Within DFT (LDA), TaRh (space group P2₁/m, #11) (remark: doubtful: it includes the strain energy of another functional's geometry) is found to have an energy difference ΔE with respect to the P4/mmm phase of 15.92 meV/atom.

Mg₃BN₃ (magnesium boron nitride) (space group P4/mmm, #123) (Pmmm initial structure) was studied in DFT-PBEsol, where its energy difference ΔE with respect to the P4/mmm phase equals 0.00 meV/atom.

Within DFT-PBEsol, MgZnO2 (space group R-3m) is found to have an energy difference ΔE with respect to the P4/mmm phase of 4.67 meV/atom.